Calculated properties

Within DD-PBE0 on HSE06 geometries, a La atom occupying a Hf lattice site adjacent to a Ta atom occupying a Hf lattice site (LaHf–TaHf) in ferroelectric orthorhombic HfO2 (charge +1, spin 1/2, about C1 symmetry, nucleus: O with 1 O at 2.07 Å, 2 Hf at 2.08 to 2.09 Å and 1 La at 2.31 Å, with the most spin) (remark: a lower, rearranged state exists; the electron may be partly the host's own) is found to have an isotropic hyperfine parameter a for ¹⁷O of -55.6 MHz, a ¹⁷O anisotropic HFCC A_aniso (A∥ = A_iso + 2A_aniso) of -84.4 MHz, a ¹⁷O nuclear quadrupole coupling e²Qq/h of -8.70 MHz and a net unpaired spin inside the atomic Voronoi polyhedron of 0.511 electrons.
AlN (P63mc) with In on 2.78% of the Al sites (1.3×10²¹ cm⁻³) (periodic array of neutral dopants, at the undoped r2SCAN lattice, no spin-orbit coupling) was studied in TASK on r2SCAN geometries (remark: not checked against measurements), where its ΔEV on doping (host-core aligned) equals 0.014 eV, its Bloch character retained by the valence band edge equals 93 %, its In-projected weight of the valence-band edge equals 2.0 %, its host-core-aligned shift of the conduction band minimum (CBM) with doping equals -0.325 eV, its Bloch spectral weight of the CB edge equals 87 % and its proportion of the CBM wavefunction residing on In equals 13 %.
Within r²SCAN, Ag diffusing by the vacancy mechanism in TiSi2 (Cmcm) (substituting for Ti, with an Ti vacancy partner, cell setting a < c < b) is found to have a magnetic moment of Ag at the transition state of 0 μ_B, a relaxation volume at the saddle point of 16.1 Å³, a shortest Ag–Si separation in the transition-state geometry of 2.52 Å and a shortest Ag–Ti separation in the transition-state geometry of 2.82 Å.
Within rev-vdW-DF2, the band of the symmetric Mo-Cl stretch of Cl bonded to Mo and Ru (one mode per cell) at the reacting site after the step MoCl3* → MoCl2* + Cl* (earlier: MoCl5 dissociates at its bond to Cl, then the fragment gives Cl to the face) on clean Ru(0001) surface (computational cell 1.0 nm² in area) (remark: other bonds also changed, which the equation doesn't show; the product may have lower forms) is found to have a d_avg of the bonds involved in the stretching mode of 2.355 Å.
Pt_i in amorphous InGaZnO4 (mean of per-cell minimum-energy sites) was studied in HSE06 on r2SCAN geometries (remark: not checked against measurements; a learned potential made the glass), where its (4+/2+) level relative to the valence band maximum equals 0.92 eV.
A Pd atom occupying a Zr lattice site (PdZr) in monoclinic ZrO2 (net spin moment: 0 μB for charge 0, 1 μB for charge -1) was studied in r²SCAN (remark: this method missed its lab check), where its (0/-) level relative to the valence band maximum equals 1.78 eV and its (0/-) level's depth below the conduction band minimum equals 2.38 eV.
the reaction Ru(chd)(CO)3* → Ru(chd)(CO)2* + CO* on Al-terminated RuAl(100) precovered with 1.2 chd per nm² (1.61 nm² cell, chd: 1,3-cyclohexadiene) was studied in optB88-vdW//rev-vdW-DF2 (remark: the same calculation in rev-vdW-DF2 missed its lab check on clean surfaces' barriers; the saddle has no imaginary mode on a rigid slab; DFT didn't follow the whole path; it binds differently on the clean surface), where its ΔEa,app (covered − clean), with gas-phase reference states equals 0.44 eV.
A Ga atom (bonded to 4 O at 1.81 to 1.85 Å) in amorphous In-Ga-Zn-O (In:Ga:Zn = 2:3:1) (undefected host, quenched structure no. 7) was studied in r2SCAN with semicore states (remark: such values missed their lab check; a learned potential made the glass), where its ⁷¹Ga quadrupolar coupling constant C_Q equals 18.7 MHz.